Compound & Space group & System & Method & Result & expt. \\
\hline
C2Si & P3m1 & -1.2% biaxial strain in the (0001) plane & non-SCC DFTB (tight binding) & lowest zone-center optical phonon frequency (negative if imaginary) 253.4 1/cm & - \\
cubic perovskite LiTaO$_3$ & - & - & DFT-PBEsol & lowest zone-center optical phonon frequency (negative if imaginary) -222.0 1/cm; mean electronic dielectric constant ε$_∞$ 5.319; directionally averaged long-wavelength refractive index 2.306; optical birefringence (extraordinary minus ordinary) 0.000 & LiTaO3 (R3c): electronic permittivity = 4.75 (single crystal, at 500 nm, along c, square of index near 500 nm, not long-wavelength limit), size of the birefringence = 0.006 (single crystal, at 589 nm); LiTaO3 (trigonal, R3c): refractive index = 2.176 (at 633 nm) \\